DFT results

SevenNet-l3i5 (machine-learned potential) run on Mg4CdS4Te in I4/m, #87 finished: shear modulus (VRH average) = 35.53 GPa, Young's modulus (Voigt–Reuss–Hill average) = 90.79 GPa, elastic stiffness c11 = 110.8 GPa, elastic stiffness c12 = 40.28 GPa, elastic stiffness c13 = 45.78 GPa, elastic stiffness c33 = 130.6 GPa
LDA run on ordered Sn0.5Ge0.5Se in P4/mmm, #123 finished: shear modulus (VRH average) = 42.63 GPa, Young's modulus (Voigt–Reuss–Hill average) = 104.5 GPa, elastic stiffness c11 = 117.9 GPa, elastic stiffness c12 = 63.26 GPa, elastic stiffness c13 = 8.85 GPa, elastic stiffness c33 = 172.6 GPa